{"formula": "Cs₂NaFeF₆", "sg": "Fm3̄m, No. 225", "xc": "r2SCAN+U", "n(Cs 5p) per atom summed over filled states": 5.9, "mean energy of the filled cesium 5p states measured from the valence band edge [eV]": -4.64, "n(Fe 3d) per atom summed over filled states": 5.5, "mean energy of the filled iron 3d states measured from the valence band edge [eV]": -4.91, "n(F 2p) per atom summed over filled states": 5.8, "mean energy of the filled fluorine 2p states measured from the valence band edge [eV]": -1.64}
{"formula": "Y2Zn2Se", "sg": "R-3m", "xc": "r²SCAN", "bulk modulus [GPa]": 76}
{"formula": "ScPtAl₅", "sg": "P4/mmm, No. 123", "xc": "r²SCAN", "ρλ figure of merit along the worst transport axis [×10⁻¹⁶ Ω m²]": 25.8}
{"formula": "(H₃O)HSO₄", "sg": "P2₁2₁2₁, No. 19", "xc": "HSE06", "calculated band gap [eV]": 7.99}
{"formula": "Pd₃AuB", "sg": "Pm3̄m, No. 221", "xc": "r²SCAN", "reflectivity for light of wavelength 450 nm [%]": 58, "reflectivity for light of wavelength 550 nm [%]": 65, "reflectivity for light of wavelength 633 nm [%]": 65, "reflectivity for light of wavelength 650 nm [%]": 64}
{"formula": "CaCo₂B₂", "sg": "I4/mmm, No. 139", "xc": "r²SCAN", "elastic modulus c11 [GPa]": 310, "elastic modulus c12 [GPa]": 73.6, "elastic modulus c13 [GPa]": 39.1, "elastic modulus c33 [GPa]": 151, "elastic modulus c44 [GPa]": 55.5, "elastic modulus c66 [GPa]": 143}
{"formula": "Sr₃Mg₂Cu₂As₄", "sg": "P3̄m1, No. 164", "xc": "r2SCAN shifted to the HSE06 gap", "calculated onset energy in excess of the band gap Eg [eV]": 0.29, "threshold energy for direct absorption of 10 per micrometer [eV]": 2.48, "coefficient of direct absorption for 589 nm light [per μm]": 7.0, "ideal solar conversion efficiency of a 0.5 micron thick PV cell without phonon-assisted absorption [%]": 22.8}
{"formula": "CrFe6Al5", "sg": "Cmmm", "xc": "r²SCAN", "maximum integrated spin magnetization within an atomic sphere [μ_B]": 2.29}